Relaxed structures from a DFT study of interstitial F at the Ga core of the 30° Shockley partial in GaAs (F-43m)

They can include metastable forms and reference structures, such as a clean host or a free molecule. Learned potentials proposed many of the starting structures, and made any amorphous part.

The defect in the perfect supercell (As288FGa288, charge -1), relaxed in r2SCAN:
577
Lattice="20.8284 -19.6372 0 20.8284 19.6372 0 0 0 16.0337" pbc="T T T"
As 20.83 -17.185 -0.001
Ga 23.143 -16.366 -0.001
As 16.201 -13.911 -0.001
As 23.144 -13.911 -0.001
Ga 18.515 -13.093 -0.001
Ga 25.459 -13.09 -0.002
As 11.573 -10.638 -0.001
As 18.515 -10.638 -0.001
As 25.462 -10.637 -0.001
Ga 13.887 -9.82 -0.001
Ga 20.83 -9.82 -0.001
As 13.887 -7.365 -0.001
As 20.83 -7.366 -0.001
As 27.83 -7.347 -0.002
Ga 23.147 -6.551 -0.002
Ga 9.259 -6.546 -0.001
Ga 16.202 -6.548 -0.001
As 9.259 -4.092 -0.001
As 16.202 -4.093 -0.001
As 23.144 -4.095 -0.002
Ga 4.629 -3.274 -0.002
Ga 11.573 -3.273 -0.001
Ga 18.517 -3.276 -0.001
Ga 25.462 -3.278 -0.002
As 32.402 -0.876 -0.002
As 4.63 -0.82 -0.002
As 11.574 -0.82 -0.001
As 18.518 -0.821 -0.001
As 25.461 -0.821 -0.002
As 39.344 -0.821 -0.002
Ga 6.944 -0.001 -0.002
Ga 13.889 -0.001 -0.002
Ga 20.833 -0.003 -0.002
Ga 27.777 -0.003 -0.002
As 34.715 2.45 -0.001
As 6.945 2.453 -0.002
As 13.889 2.452 -0.002
As 20.832 2.452 -0.002
As 27.775 2.454 -0.002
Ga 9.26 3.274 -0.002
Ga 16.204 3.272 -0.002
Ga 23.147 3.27 -0.002
Ga 30.091 3.271 -0.002
Ga 37.027 3.27 -0.002
As 9.26 5.726 -0.002
As 16.202 5.724 -0.002
As 23.146 5.725 -0.002
As 30.087 5.727 -0.001
Ga 25.459 6.545 -0.002
Ga 32.401 6.544 -0.001
As 25.459 9 -0.002
Ga 27.773 9.818 -0.001
As 13.95 12.227 0
As 20.831 12.272 -0.002
As 27.773 12.273 -0.001
Ga 23.143 13.089 -0.002
As 23.145 15.544 -0.002
Ga 20.827 19.634 -0.002
Ga 33.499 -6.507 1.898
Ga 19.673 -16.364 2.003
As 19.673 -13.909 2.003
As 26.612 -13.916 2.003
Ga 15.043 -13.093 2.003
Ga 21.987 -13.092 2.003
As 15.044 -10.638 2.003
As 21.988 -10.638 2.003
As 28.92 -10.649 1.999
Ga 10.416 -9.82 2.003
Ga 17.358 -9.821 2.003
Ga 24.303 -9.818 2
As 10.416 -7.365 2.003
As 17.358 -7.366 2.003
As 24.306 -7.365 2.002
Ga 26.629 -6.558 1.979
Ga 12.73 -6.547 2.003
Ga 19.674 -6.549 2.002
As 5.788 -4.092 2.002
As 12.73 -4.093 2.003
As 19.673 -4.094 2.003
As 26.604 -4.098 2.009
Ga 8.101 -3.273 2.003
Ga 15.045 -3.275 2.003
Ga 21.989 -3.277 2.002
Ga 28.909 -3.26 2.008
Ga 35.889 -3.261 2.019
As 1.158 -0.821 2.003
As 8.102 -0.819 2.003
As 15.046 -0.821 2.003
As 21.989 -0.821 2.003
As 28.931 -0.807 2.009
As 35.878 -0.808 1.999
Ga 3.471 -0.003 2.003
Ga 10.416 0 2.003
Ga 17.361 -0.002 2.002
Ga 24.306 -0.004 2.003
Ga 31.258 -0.009 1.98
Ga 38.187 0.004 2.002
As 3.472 2.451 2.003
As 10.417 2.453 2.003
As 17.361 2.451 2.003
As 24.303 2.452 2.003
As 31.244 2.45 2.002
As 38.19 2.458 2.003
Ga 5.785 3.27 2.003
Ga 12.731 3.273 2.002
Ga 19.675 3.271 2.003
Ga 26.618 3.272 2.002
Ga 33.557 3.27 2
As 12.732 5.725 2.002
As 19.674 5.725 2.002
As 26.616 5.727 2.003
As 33.558 5.726 2.003
Ga 8.097 6.541 2.002
Ga 15.049 6.54 2.009
Ga 21.988 6.544 2.002
Ga 28.931 6.545 2.002
As 15.049 8.987 2.013
As 21.988 8.999 2.002
As 28.93 9 2.003
Ga 10.408 9.795 2.019
Ga 17.358 9.817 2.003
Ga 24.301 9.818 2.003
As 17.37 12.271 2.013
As 24.303 12.272 2.003
Ga 19.677 13.088 2.009
Ga 26.616 13.091 2.003
As 19.673 15.544 2.002
Ga 21.985 16.362 2.002
As 31.216 -7.411 2.055
As 33.59 -4.053 2.053
As 20.83 -17.184 4.007
Ga 23.143 -16.366 4.007
As 16.201 -13.911 4.007
As 23.144 -13.911 4.007
Ga 18.515 -13.093 4.007
Ga 25.458 -13.091 4.007
As 11.573 -10.638 4.007
As 18.515 -10.639 4.007
As 25.458 -10.638 4.007
Ga 13.887 -9.82 4.007
Ga 20.83 -9.821 4.007
Ga 27.775 -9.819 4.005
As 13.887 -7.365 4.007
As 20.83 -7.366 4.007
As 27.759 -7.365 4.01
Ga 30.076 -6.559 4.026
Ga 9.259 -6.546 4.007
Ga 16.201 -6.548 4.007
Ga 23.147 -6.549 4.004
As 9.26 -4.092 4.007
As 16.202 -4.094 4.007
As 23.139 -4.094 4.01
As 30.092 -4.096 3.999
As 37.043 -4.098 4.013
Ga 4.63 -3.274 4.007
Ga 11.573 -3.274 4.007
Ga 18.517 -3.276 4.007
Ga 25.454 -3.278 4.009
Ga 32.409 -3.261 4.025
As 4.631 -0.819 4.007
As 11.574 -0.82 4.007
As 18.517 -0.821 4.007
As 25.46 -0.821 4.008
As 32.395 -0.807 4.009
As 39.344 -0.821 4.006
Ga -0.001 -0.003 4.007
Ga 6.944 0 4.007
Ga 13.889 -0.001 4.007
Ga 20.832 -0.003 4.006
Ga 27.775 0.004 4.009
Ga 34.714 -0.004 4.005
As 6.945 2.453 4.007
As 13.889 2.451 4.006
As 20.832 2.452 4.007
As 27.772 2.459 4.01
As 34.715 2.453 4.006
Ga 9.26 3.273 4.007
Ga 16.205 3.268 4.009
Ga 23.147 3.27 4.006
Ga 30.089 3.271 4.005
Ga 37.028 3.27 4.007
As 9.261 5.726 4.006
As 16.206 5.719 4.011
As 23.146 5.725 4.006
As 30.087 5.727 4.007
Ga 11.579 6.54 4.011
Ga 18.518 6.544 4.008
Ga 25.459 6.545 4.007
Ga 32.401 6.544 4.007
As 11.583 8.987 4.014
As 18.518 8.997 4.008
As 25.459 9 4.007
Ga 13.891 9.842 4.008
Ga 20.83 9.816 4.008
Ga 27.773 9.818 4.006
As 13.864 12.287 3.963
As 20.837 12.271 4.011
As 27.773 12.273 4.007
Ga 16.179 13.079 4.008
Ga 23.147 13.09 4.009
As 23.146 15.545 4.006
Ga 18.52 16.359 4.011
Ga 19.671 -16.367 6.011
As 19.672 -13.912 6.011
As 26.617 -13.91 6.011
Ga 15.043 -13.093 6.011
Ga 21.986 -13.093 6.011
As 15.043 -10.638 6.011
As 21.986 -10.639 6.011
As 28.932 -10.637 6.011
Ga 10.416 -9.819 6.011
Ga 17.358 -9.821 6.011
Ga 24.302 -9.82 6.011
As 10.416 -7.365 6.011
As 17.357 -7.366 6.011
As 24.296 -7.366 6.013
As 31.251 -7.366 6.019
Ga 33.575 -6.559 5.993
Ga 12.73 -6.547 6.011
Ga 19.672 -6.549 6.01
Ga 26.611 -6.549 6.013
As 5.789 -4.092 6.011
As 12.73 -4.093 6.011
As 19.671 -4.094 6.012
As 26.617 -4.093 6.011
As 33.56 -4.099 6.019
Ga 8.102 -3.273 6.011
Ga 15.045 -3.275 6.011
Ga 21.986 -3.276 6.013
Ga 28.938 -3.28 6.003
Ga 35.873 -3.279 6.01
As 1.16 -0.82 6.011
As 8.103 -0.819 6.011
As 15.046 -0.822 6.011
As 21.988 -0.821 6.011
As 28.93 -0.821 6.011
As 35.872 -0.822 6.011
Ga 3.473 -0.001 6.011
Ga 10.417 0 6.011
Ga 17.361 -0.004 6.012
Ga 24.304 -0.003 6.01
Ga 31.244 0.004 6.012
Ga 38.185 -0.005 6.01
As 17.362 2.449 6.012
As 3.474 2.454 6.011
As 10.418 2.453 6.011
As 24.302 2.453 6.011
As 31.242 2.458 6.013
As 38.186 2.451 6.011
Ga 5.788 3.273 6.011
Ga 12.734 3.269 6.013
Ga 19.675 3.27 6.011
Ga 26.616 3.274 6.013
Ga 33.558 3.271 6.011
As 12.735 5.72 6.014
As 19.676 5.724 6.011
As 26.616 5.729 6.012
As 33.558 5.727 6.011
Ga 8.104 6.547 6.01
Ga 15.047 6.546 6.011
Ga 21.989 6.544 6.011
Ga 28.93 6.546 6.01
As 15.045 8.999 6.009
As 21.989 8.998 6.011
As 28.93 9.001 6.011
Ga 10.421 9.818 6.01
Ga 17.358 9.817 6.012
Ga 24.302 9.818 6.011
As 17.358 12.271 6.008
As 24.305 12.272 6.012
Ga 19.671 13.088 6.011
Ga 26.617 13.091 6.012
As 19.68 15.543 6.014
Ga 21.99 16.362 6.013
As 20.83 -17.185 8.015
Ga 23.143 -16.365 8.015
As 16.2 -13.913 8.015
As 23.145 -13.911 8.015
Ga 18.514 -13.094 8.015
Ga 25.46 -13.091 8.015
As 11.572 -10.637 8.015
As 18.514 -10.639 8.016
As 25.46 -10.637 8.015
Ga 13.887 -9.82 8.015
Ga 20.829 -9.821 8.015
Ga 27.776 -9.817 8.015
As 13.887 -7.365 8.016
As 20.825 -7.367 8.015
As 27.774 -7.363 8.015
Ga 9.26 -6.546 8.016
Ga 16.201 -6.548 8.015
Ga 23.139 -6.548 8.015
Ga 30.095 -6.549 8.015
As 9.26 -4.092 8.015
As 16.2 -4.094 8.015
As 23.145 -4.093 8.015
As 30.087 -4.093 8.015
As 37.032 -4.096 8.015
Ga 4.633 -3.274 8.015
Ga 11.573 -3.274 8.015
Ga 18.514 -3.277 8.015
Ga 25.463 -3.276 8.015
Ga 32.406 -3.281 8.015
As 4.631 -0.819 8.015
As 11.574 -0.82 8.015
As 18.517 -0.823 8.015
As 25.459 -0.82 8.015
As 32.399 -0.822 8.015
As 39.344 -0.822 8.015
Ga 0 -0.003 8.015
Ga 6.945 0 8.015
Ga 13.89 -0.004 8.015
Ga 20.832 -0.003 8.015
Ga 27.776 -0.005 8.015
Ga 34.713 -0.006 8.015
As 13.891 2.448 8.015
As 6.946 2.454 8.015
As 20.832 2.452 8.015
As 27.773 2.453 8.015
As 34.714 2.451 8.015
Ga 9.261 3.274 8.015
Ga 16.204 3.271 8.015
Ga 23.146 3.27 8.015
Ga 30.085 3.277 8.015
Ga 37.028 3.268 8.015
As 9.261 5.727 8.015
As 16.204 5.724 8.015
As 23.146 5.725 8.015
As 30.085 5.731 8.015
Ga 11.577 6.546 8.015
Ga 18.518 6.544 8.015
Ga 25.459 6.547 8.015
Ga 32.401 6.545 8.015
As 11.577 8.998 8.015
As 18.518 8.997 8.015
As 25.459 9.001 8.015
Ga 13.893 9.819 8.015
Ga 20.831 9.816 8.015
Ga 27.773 9.818 8.015
As 13.887 12.272 8.015
As 20.832 12.271 8.015
As 27.775 12.273 8.015
Ga 16.201 13.084 8.015
Ga 23.144 13.089 8.015
As 23.15 15.544 8.015
Ga 18.515 16.359 8.015
Ga 19.671 -16.367 10.02
As 19.672 -13.912 10.02
As 26.617 -13.91 10.02
Ga 15.043 -13.094 10.02
Ga 21.986 -13.093 10.02
As 15.043 -10.638 10.02
As 21.986 -10.639 10.02
As 28.932 -10.637 10.02
Ga 10.416 -9.819 10.02
Ga 17.358 -9.821 10.02
Ga 24.302 -9.82 10.02
As 10.416 -7.365 10.02
As 17.357 -7.366 10.02
As 24.296 -7.366 10.017
As 31.251 -7.366 10.011
Ga 33.576 -6.559 10.039
Ga 12.73 -6.547 10.02
Ga 19.672 -6.549 10.021
Ga 26.611 -6.549 10.018
As 5.789 -4.092 10.02
As 12.73 -4.093 10.02
As 19.671 -4.094 10.019
As 26.617 -4.093 10.02
As 33.56 -4.099 10.011
Ga 8.102 -3.273 10.02
Ga 15.045 -3.275 10.02
Ga 21.986 -3.276 10.018
Ga 28.938 -3.28 10.028
Ga 35.873 -3.279 10.02
As 1.16 -0.82 10.019
As 8.103 -0.819 10.02
As 15.046 -0.822 10.02
As 21.988 -0.821 10.019
As 28.93 -0.821 10.02
As 35.872 -0.822 10.02
Ga 3.473 -0.001 10.019
Ga 10.417 -0.001 10.02
Ga 17.361 -0.004 10.019
Ga 24.304 -0.003 10.02
Ga 31.244 0.004 10.018
Ga 38.185 -0.005 10.02
As 17.362 2.45 10.019
As 3.474 2.454 10.02
As 10.418 2.453 10.02
As 24.302 2.453 10.019
As 31.242 2.459 10.017
As 38.186 2.451 10.02
Ga 5.788 3.273 10.02
Ga 12.734 3.269 10.018
Ga 19.675 3.27 10.02
Ga 26.616 3.274 10.018
Ga 33.558 3.271 10.02
As 12.735 5.72 10.016
As 19.675 5.724 10.019
As 26.616 5.729 10.019
As 33.558 5.727 10.02
Ga 8.104 6.547 10.02
Ga 15.047 6.546 10.019
Ga 21.989 6.544 10.019
Ga 28.93 6.546 10.021
As 15.045 8.999 10.022
As 21.989 8.998 10.019
As 28.93 9.001 10.02
Ga 10.421 9.818 10.02
Ga 17.358 9.818 10.018
Ga 24.302 9.818 10.02
As 17.358 12.271 10.022
As 24.305 12.272 10.019
Ga 19.671 13.088 10.019
Ga 26.617 13.091 10.019
As 19.68 15.543 10.017
Ga 21.99 16.362 10.018
As 20.83 -17.184 12.024
Ga 23.143 -16.366 12.024
As 16.201 -13.911 12.024
As 23.144 -13.912 12.024
Ga 18.515 -13.093 12.024
Ga 25.458 -13.091 12.024
As 11.573 -10.638 12.024
As 18.515 -10.639 12.024
As 25.458 -10.638 12.024
Ga 13.887 -9.82 12.024
Ga 20.83 -9.821 12.024
Ga 27.775 -9.819 12.025
As 13.887 -7.365 12.024
As 20.83 -7.366 12.024
As 27.759 -7.365 12.021
Ga 30.076 -6.559 12.003
Ga 9.259 -6.546 12.024
Ga 16.201 -6.548 12.024
Ga 23.147 -6.549 12.026
As 9.26 -4.092 12.024
As 16.202 -4.094 12.024
As 23.139 -4.094 12.021
As 30.092 -4.096 12.031
As 37.043 -4.099 12.016
Ga 4.63 -3.274 12.024
Ga 11.573 -3.274 12.024
Ga 18.517 -3.276 12.024
Ga 25.454 -3.278 12.022
Ga 32.409 -3.26 12.004
As 4.631 -0.819 12.024
As 11.574 -0.82 12.024
As 18.517 -0.821 12.024
As 25.46 -0.821 12.023
As 32.395 -0.807 12.021
As 39.344 -0.821 12.024
Ga -0.001 -0.003 12.023
Ga 6.944 0 12.024
Ga 13.889 -0.001 12.024
Ga 20.832 -0.003 12.024
Ga 27.775 0.004 12.022
Ga 34.714 -0.004 12.025
As 6.945 2.453 12.024
As 13.889 2.451 12.024
As 20.832 2.452 12.024
As 27.772 2.459 12.021
As 34.715 2.453 12.024
Ga 9.26 3.273 12.023
Ga 16.205 3.268 12.022
Ga 23.147 3.27 12.024
Ga 30.089 3.271 12.026
Ga 37.028 3.27 12.024
As 9.261 5.726 12.024
As 16.206 5.72 12.02
As 23.146 5.725 12.024
As 30.087 5.727 12.024
Ga 11.579 6.54 12.019
Ga 18.518 6.544 12.023
Ga 25.459 6.545 12.024
Ga 32.401 6.544 12.024
As 11.584 8.987 12.016
As 18.518 8.998 12.023
As 25.459 9 12.024
Ga 13.891 9.843 12.021
Ga 20.83 9.816 12.023
Ga 27.773 9.819 12.024
As 20.836 12.271 12.02
As 27.773 12.273 12.024
Ga 16.178 13.078 12.021
Ga 23.147 13.09 12.022
As 23.146 15.545 12.024
Ga 18.52 16.359 12.019
As 13.863 12.288 12.069
Ga 19.673 -16.363 14.028
As 19.674 -13.909 14.028
As 26.612 -13.916 14.028
Ga 15.043 -13.093 14.028
Ga 21.987 -13.091 14.028
As 15.044 -10.638 14.028
As 21.988 -10.638 14.028
As 28.92 -10.649 14.031
Ga 10.416 -9.82 14.028
Ga 17.358 -9.821 14.028
Ga 24.303 -9.818 14.03
As 10.416 -7.365 14.028
As 17.358 -7.366 14.028
As 24.306 -7.365 14.029
As 31.215 -7.412 13.973
Ga 12.73 -6.547 14.028
Ga 19.674 -6.549 14.028
As 5.788 -4.092 14.028
As 12.73 -4.093 14.028
As 19.673 -4.094 14.028
As 26.604 -4.098 14.021
As 33.59 -4.052 13.976
Ga 8.101 -3.273 14.028
Ga 15.045 -3.275 14.028
Ga 21.989 -3.277 14.029
Ga 28.909 -3.259 14.022
Ga 35.889 -3.26 14.01
As 1.158 -0.821 14.028
As 8.102 -0.819 14.028
As 15.046 -0.821 14.028
As 21.989 -0.821 14.028
As 28.931 -0.807 14.021
As 35.879 -0.807 14.031
Ga 3.471 -0.003 14.028
Ga 10.416 0 14.028
Ga 17.361 -0.002 14.028
Ga 24.306 -0.004 14.028
Ga 38.187 0.004 14.029
As 3.471 2.451 14.028
As 10.417 2.453 14.028
As 17.361 2.451 14.028
As 24.303 2.452 14.028
As 31.244 2.45 14.028
As 38.19 2.458 14.028
Ga 5.785 3.269 14.028
Ga 12.731 3.273 14.029
Ga 19.675 3.271 14.028
Ga 26.618 3.272 14.029
Ga 33.557 3.27 14.03
As 12.732 5.725 14.029
As 19.674 5.725 14.028
As 26.616 5.727 14.028
As 33.558 5.726 14.028
Ga 8.097 6.541 14.029
Ga 15.048 6.54 14.022
Ga 21.988 6.544 14.028
Ga 28.931 6.545 14.028
As 15.049 8.988 14.017
As 21.988 8.999 14.028
As 28.93 9 14.028
Ga 10.408 9.795 14.01
Ga 17.358 9.817 14.027
Ga 24.301 9.818 14.028
As 17.37 12.271 14.017
As 24.303 12.272 14.028
Ga 19.677 13.088 14.022
Ga 26.616 13.091 14.028
As 19.673 15.544 14.029
Ga 21.984 16.362 14.028
Ga 26.629 -6.558 14.052
Ga 33.497 -6.505 14.137
Ga 31.258 -0.01 14.051
Ga 27.772 -9.792 16.032
Ga 30.224 -6.502 16.031
F 32.399 -5.734 16.029
As 37.022 -4.096 16.032
As 30.026 -4.049 16.032
Ga 32.402 -3.411 16.031
Ga 34.689 -0.01 16.032
Ga 18.516 6.545 16.032
Ga 11.575 6.556 16.032
As 11.574 9.006 16.032
As 18.517 8.998 16.032
Ga 13.908 9.795 16.032
Ga 20.829 9.818 16.032
Ga 16.228 13.078 16.032
Ga 18.504 16.358 16.032
